Calculated properties

An O atom (bonded to 4 Zn; 3.38 Å from the defect) at an O vacancy holding one H (charge +1; as H on metal; the missing O was bonded to 2 In and 2 Zn; nearest metals Zn at 2.0 Å, In at 2.3 Å, Zn at 2.4 Å, In at 2.5 Å and Zn at 2.9 Å) in amorphous indium gallium zinc oxide with an atomic ratio of In:Ga:Zn = 5:1:6 was studied in r2SCAN (remark: not checked against measurements; a learned potential made the glass; without the cell's charged background, about 0.2 eV higher per unit of positive charge; with the core hole its sign may differ), where its initial-state O 1s binding-energy shift (relative to its element's mean in the defect-free film) equals 0.05 eV and its initial-state O 1s binding-energy shift (relative to the same atom without the defect) equals 0.15 eV.